Computed values

Sc₂Si₄O₁₁ [P1̄] by r2SCAN+rVV10 → effective mass of electrons 1.41 m₀
Zr₃Pt₃Ge₂Si [P6̄2m] by HSE06 → cell volume per atom 16.8 Å³ per atom